According to HISS, substitutional W on the Ga site plus added H near the a-SiO$_{2}$/a-InGaZnO$_{4}$ heterointerface (interface model 2) (1.8 Å into the a-InGaZnO$_{4}$ from interface 1) (remark: one site in one model; the glass itself may hold the carrier; the passivant doesn't stay bonded at the defect; includes a wider rearrangement of the stack; an unsure charge correction; not checked against measurements) has an ε(+4/+2) − E$_{VBM}$, a-InGaZnO$_{4}$ of 3.35 eV and an ε(+2/+1) − E$_{VBM}$, a-InGaZnO$_{4}$ of 3.32 eV.